With HSE06+D3(BJ), we obtain for the hafnium titanium telluride Hf2TiTe6 (C2/m) (-2% biaxial strain parallel to (100)) a calculated bandgap energy of 0.00 eV.
Calculations on the Co-Pd-Fe compound Co2PdFe4 (I4mm) (-0.8% biaxial strain parallel to (110)) with HSE06 hybrid DFT yield a calculated bandgap energy of 0.00 eV.
With DFT (PBEsol), we obtain for Co4Pt6Ni2CuAu3 (P1) a calculated bandgap energy of 0.00 eV.
Calculations on Cu4In2Al2S6TeSe (P1) (at 1 GPa) with r2SCAN meta-GGA yield a calculated bandgap energy of 1.01 eV.
Calculations on CuAg3Cd2Ge2S2Te6 (P1) (at 8 GPa) with HSE06 hybrid DFT yield a calculated bandgap energy of 1.28 eV.
With GW (G0W0@PBEsol), we obtain for Ag2HgSiS4 (Pmn21) (-1.5% biaxial strain parallel to (001)) a calculated bandgap energy of 1.35 eV.
Calculations on the chromium vanadium phosphide CrV3P4 (Pm) (+1% biaxial strain parallel to (001)) with PBEsol+DMFT yield a calculated bandgap energy of 0.00 eV.
With HSE06 hybrid DFT, we obtain for MgPb3Se2Te2 (Cmm2) a calculated bandgap energy of 1.07 eV.
Calculations on the Pd-Ni compound PdNi3 (I4/mmm) with HSE06 hybrid DFT yield a calculated bandgap energy of 0.00 eV.
With PBEsol0, we obtain for the lanthanum scandium gallium oxide La2ScGaO6 (C2/m) a calculated bandgap energy of 6.26 eV.
Calculations on Ge4SiC5 (Cm) ([010] axis strained uniaxially by +0.5%) with GFN1-xTB (tight binding) yield a calculated bandgap energy of 0.00 eV.
Calculations on Ba2SrAl2SnO9 (P-3m1) (+1.5% biaxial strain parallel to (0001)) with r2SCAN meta-GGA yield a calculated bandgap energy of 0.00 eV.
Calculations on the yttrium bismuth sulfide Y4BiS3 (I4/mmm) with WC yield a calculated bandgap energy of 0.00 eV.
With DFT (PBEsol), we obtain for Hg3ZnSTe3 (R3m) a calculated bandgap energy of 0.00 eV.
With r2SCAN+rVV10, we obtain for BiAs2InSe2Te4 (Pm) a calculated bandgap energy of 0.26 eV.
Calculations on the rubidium beryllium arsenide RbBeAs (P63/mmc) with DFT (PBEsol) yield a calculated bandgap energy of 0.70 eV.
With RS-DDH, we obtain for C6H4F4Br2P2 (P-1) a calculated bandgap energy of 5.03 eV.
With HSE06+D3, we obtain for the niobium fluoride NbF5 (P4/n) (at 3 GPa) a calculated bandgap energy of 7.09 eV.
With HSE06 hybrid DFT, we obtain for Pb5GeO8 (P-1) (+2% biaxial strain parallel to (001)) a calculated bandgap energy of 3.20 eV.
Calculations on the calcium niobium oxide Ca4Nb2O9 (P63/m) with LC-ωPBE yield a calculated bandgap energy of 11.31 eV.
With evGW0@r2SCAN, we obtain for CS2 (P42/mnm) (at 6 GPa) a calculated bandgap energy of 3.73 eV.
Calculations on CsKNa2Zn4P4 (I4mm) with DFT (PBEsol) yield a calculated bandgap energy of 0.56 eV.
Calculations on the yttrium scandium nitride YScN2 (C2) with HSE06 hybrid DFT yield a calculated bandgap energy of 1.02 eV.
With DFT (PBEsol), we obtain for the titanium rhodium zinc germanide TiRh4Zn2Ge (P4/mmm) (+1% biaxial strain parallel to (001)) a calculated bandgap energy of 0.00 eV.